Formula  Symmetry  System  Theory  Remark  A_iso(¹⁷⁷Hf) [MHz]  ¹⁷⁷Hf anisotropic hyperfine parameter b (A∥ = a + 2b) [MHz]
baddeleyite-type HfO2  -  interstitial nickel atom, charge -1, spin 1/2, about C1 symmetry, nucleus: Hf with 7 O at 2.10 to 2.26 Å and 1 Ni at 2.71 Å, 2.71 Å from the atom with the most spin  r2SCAN on HSE06 geometries  hardly checked against measurements for such a metal; this charge is never the stable one; the orbital term is left out, and may be large; the isotropic part lacks core polarization  -8.11  1.17
HfZrO4  Pc  complex formed by an aluminum atom occupying a zirconium lattice site and an oxygen-site vacancy, polar orthorhombic phase, Hf and Zr in alternate (001) planes, charge +2, spin 1/2, on the O site with 2 Hf and 2 Zr at a mean 2.19 Å, about C1 symmetry, nucleus: Hf with 7 O at 2.02 to 2.34 Å, 2.34 Å from the atom with the most spin  HSE  the isotropic part lacks core polarization  -7.73  0.24